First-principles data

When a C atom occupying an Al lattice site (C(Al)) in sapphire (Al₂O₃) (charge +2, spin 1/2, about C1 symmetry, nucleus: Al with 6 O at 1.85 to 1.97 Å, 3.36 Å from the atom with the most spin) is calculated with r2SCAN on HSE06 geometries, the ²⁷Al quadrupolar coupling constant is 1.86 MHz and the atomic spin population (Voronoi partitioning) is -0.001 electrons. When B on Al's site next to a vacancy of Al in wurtzite AlN (P63mc) (charge -2, spin 1/2, about C1 symmetry, nucleus: Al with 4 N at 1.88 to 1.94 Å, 1.94 Å from the atom with the most spin) is calculated with DD-PBE0 on HSE06 geometries, the ²⁷Al quadrupolar coupling constant is 5.40 MHz and the atomic spin population (Voronoi partitioning) is 0.000 electrons.